crystal & case & functional & remark & elastic modulus C44 [GPa] & elastic modulus C55 [GPa] & elastic modulus C66 [GPa] \\
\hline
polar orthorhombic (Pca21) Hf0.5Zr0.5O2 with Gd on 6.25% of the cation sites and compensating vacancies on 1.56% of the O sites & (001) film at -2% biaxial strain, one quasi-random Hf15Zr15Gd2O63 cell, single domain, axis 1 the long one and 3 along the polarization as counted from fluorite & r2SCAN & not checked against measurements & 88 & 87 & 130 \\
polar Pca2₁ HfO$_{2}$ containing Gd on 6.25% of cation sites together with compensating O-site vacancies on 1.56% of O sites & (111) thin film under +1% epitaxial strain, equal biaxial, one Hf$_{30}$Gd$_{2}$O$_{63}$ SQS supercell, single-domain, Cartesian 1 along the longest lattice vector of the polar cell, 3 along +P with fluorite as the zero of polarization & r²SCAN+rVV10 & not checked against measurements & 88 & 77 & 116 \\